DFT results

Compound, Symmetry, Case, Functional, Remark, Result
the reaction 4 Ir(C2H4)2Cp(g) + 7 SiH2Cl2(g) → Ir4Si5(s) + 4 CpH(g) + 2 SiCl2(g) + 8 C2H4(g) + 10 HCl(g), -, -, RPBE//rev-vdW-DF2, "this method missed its lab check, putting depositions too far uphill", reaction energy (electronic) 2.61 eV; reaction free energy at 200 °C with each gas at 1 bar -6.77 eV; reaction free energy at 300 °C with each gas at 1 bar -8.62 eV; reaction free energy at 400 °C with each gas at 1 bar -10.44 eV
gaseous NSi2H6, -, name: disilylaminyl radical, binary-encounter-Bethe (BEB) theory on Hartree-Fock orbitals with an ωB97M-V threshold, -, maximum total ionisation cross section by electron impact 9.73 Å²
rearranged NH2- and NH-terminated amorphous Si3N4 surface in which 2.6 NH2 groups per nm² have been replaced by chlorine, -, "reaction NH2(surface) + 1/2 Cl2(g) → Cl(surface) + 1/2 N2(g) + H2(g), surface unit cell of 1.16 nm²", RPBE//r2SCAN+rVV10, not checked against measurements; its edge-sharing tetrahedra may be unusually reactive; one patch of a glass that a learned potential made, "avg. reaction energy, zero to current coverage -0.55 eV"
germanium (space group Fd-3m) substitutionally doped with antimony to 2.0×10²⁰ atoms/cm³ (0.463 atomic percent), -, "periodically doped with neutral impurities, r2SCAN cell parameters from before doping, excluding SOC, CB edge read at the L point", LAK on r2SCAN geometries, not checked against measurements, "root-mean-square matrix element for electron scattering by dopants, multiplied by the cell volume, at wavevector transfer 1.11 Å⁻¹ and 0.03 eV from the band edge 21 eV Å³"
alpha-aluminium oxide, #167, "Si at the Al position next to an interstitial H atom, charge -1, spin 1/2, about C3 symmetry, nucleus: Al with 6 O at 1.84 to 1.98 Å, 3.2 Å from the atom with the most spin, mean of 3 alike", PBEsol on HSE06 geometries, the isotropic part lacks core polarization, ²⁷Al isotropic hyperfine coupling constant 12.4 MHz; axial part b of the aluminum-27 hyperfine interaction (A∥ = A_iso + 2b) 0.87 MHz
isolated neutral H–Pt atom pair, -, "unrestricted formalism, lowest electronic state obtained", scalar-relativistic r2SCAN, -, total spin squared ⟨S²⟩ at an interatomic distance of 1.3 Å 0.75
diffusion of the Si self-interstitial along the (110) twin boundary in MnP-type NiSi, -, -, DFT (PBEsol), "not checked against measurements; the defect's lowest form includes an antisite, and might come apart", energy of the defect at the boundary minus that of the same defect in bulk NiSi -0.56 eV
"In-Ga-Zn oxide (amorphous, 2:3:1 metal atomic ratio)", -, "O atom (bonded to 2 In and 1 Ga; 3.96 Å from the defect) at an O vacancy (charge +2; the missing O was bonded to 1 In and 2 Ga; nearest metals In at 2.2 Å, Ga at 2.2 Å, Ga at 2.3 Å, In at 3.4 Å and Zn at 3.4 Å)", LAK on r2SCAN geometries, such values missed their lab check; a learned potential made the glass, ¹⁷O quadrupole coupling constant (C_Q) 4.17 MHz
V_O–F complex near the a-Al2O3/a-InGaZnO4 interface, -, 2.0 angstroms inside the Al2O3 (amorphous) from interface 2, HISS, one site in one model; not checked against measurements, "binding energy with respect to atomic F (positive = exothermic binding), q = +1 → +1 7.69 eV"
surface-bound SiCl2 on silicon-terminated TaSi2(10-12), -, -, detailed balance with unit sticking on r2SCAN+rVV10//rev-vdW-DF2, the same calculation in rev-vdW-DF2 missed its lab check on binding energies, lg(k_des/s⁻¹) at T = 200 °C -7.0; lg(k_des/s⁻¹) at T = 300 °C -3.0; lg(k_des/s⁻¹) at T = 400 °C -0.1
the gas-phase ion-pair formation e⁻ + SnMeBr2 → SnBr2⁻ + CH3⁺ + e⁻, -, -, PBE0-D3(BJ)//ωB97X-D3(BJ), not checked against measurements, 0 K thermochemical threshold energy 9.29 eV
TiCl* ⟶ Ti* + Cl* dissociation on the Si-terminated (111) facet of TiSi2 (C54 phase), -, -, rev-vdW-DF2, this method puts whole depositions too far uphill, ΔEr (each adsorbed species calculated separately) 1.13 eV
H:Si0.5Ge0.5(100)-2×1 with both atoms of every dimer singly H-terminated, -, "band of the rock of CH3 bonded to N (mixed with the antisymmetric deformation of CH3 bonded to N; the highest in wavenumber of 3 such; 3 modes per cell) at the reacting site after the step Si-H* + Hf(NMe2)4 → Si-Hf(NMe2)3* + HNMe2, 1.2 nm² supercell", DFT (PBEsol), not checked against measurements; one random arrangement of the alloy; the product may have lower forms, "infrared intensity I⊥ (per cell, field perpendicular to the surface plane) 16 km/mol"
SrTiO3 (amorphous), -, "reaction Ti-O + H2O → Ti-OH + H-O of one molecule with one Ti-O bond, at one 1.78 Å bond picked as typical, with the attacked Ti bonded to 4 O, and the leaving O to 1 Ti and 3 Sr at angles of 99°, 108° and 133° to the bond, at the transition state", r2SCAN+rVV10, a learned potential made the glass; other bonds change too; the attacked bond doesn't fully break, partial charge of the attacked titanium from Bader analysis 2.17 e; leaving O Bader charge -1.34 e; Bader charge on the O atom of the molecule -1.38 e; Bader charge on the transferred H atom 0.61 e
the gas-phase ligand exchange Co(CH2CHCH2)(CO)3 + SiH3N(CH3)2 → Co(N(CH3)2)(CO)3 + SiH3CH2CHCH2, -, -, r2SCAN-D4//ωB97X-D3(BJ), not checked against measurements; a ground state's spin is unsure, ΔrH(298 K) 133.0 kJ mol⁻¹
"In-Ga-Zn oxide (amorphous, 2:1:1 metal atomic ratio)", -, "Ga atom (bonded to 4 O; 2.82 Å from the defect) at interstitial H (charge +1; as a hydroxyl; nearest metals Zn at 2.3 Å, Zn at 2.3 Å, In at 2.6 Å, Ga at 2.8 Å and In at 3.0 Å)", r2SCAN meta-GGA, such values missed their lab check; a learned potential made the glass, quadrupole interaction constant C_Q of the ⁷¹Ga nucleus -7.1 MHz; asymmetry ηQ of the quadrupole coupling tensor 0.82